[GGA-PBE] Rh3Sn in Pmmn: enthalpy of formation = -0.22 eV atom⁻¹
[GGA-PBE] BaP2N4 in P6_322: G = 84.6 GPa, Young's modulus (Y) = 212 GPa
[r²SCAN] AlCa2Cl7 in C2: enthalpy of formation = -2.34 eV atom⁻¹
[GGA-PBE] TiCu3AgS4 in P-43m: enthalpy of formation = -0.61 eV atom⁻¹
[r2SCAN+U] Li2Mo3F12 in P21/c: atomic volume = 12.9 Å³/atom
[r²SCAN] TlRb3F6 in I4/mmm: net spin moment = 0.00 Bohr magnetons per atom
[r²SCAN] BaZnOSe in P63mc: enthalpy of formation = -1.97 eV atom⁻¹
[r²SCAN] CuNiSb2 in P-3m1: enthalpy of formation = -0.13 eV atom⁻¹
[r2SCAN+U] Fe3LiO4 in C2/m: maximum local magnetic moment = 3.98 Bohr magnetons, saturation magnetisation μ_0M_s = 0.00 T, energy gain of the FM state over the most stable alternative spin configuration = -27 meV per magnetic atom
[r2SCAN+U+rVV10] MoVLa2O6 in P2_1/c: atomic volume = 12.7 Å³/atom
[r²SCAN] UTh3O8 in Cmmm: enthalpy of formation = -4.05 eV atom⁻¹
[r2SCAN+rVV10] Rb2Ge2O3 in R-3m: enthalpy of formation = -1.60 eV atom⁻¹